DFT results

* AgCuGa2STe3 (space group No. 8), (001) in-plane biaxial strain of +1.5%: HISS calculated lowest direct bandgap 0.894 eV, elastic strain energy 2.707 meV per atom, avg. in-plane stress (+ = tension) 1.091 GPa
* CGaW2 (space group No. 8): optB86b-vdW average DOS within approximately ±0.4 eV of the Fermi level 0.576 states/eV per atom
* BiSb3Te6 (space group No. 6): SCAN+rVV10 volume per atom 32.9 Å3/atom
* AlHfSc2 (space group No. 123): PBEsol average DOS within approximately ±0.2 eV of the Fermi level 0.886 states/eV per atom, avg. Fermi velocity v_F 3.031 10⁵ m/s, modulus of rigidity (Hill average) 51.16 GPa, Young's modulus (Voigt–Reuss–Hill average) 127.2 GPa, C11 148.9 GPa, C12 28.33 GPa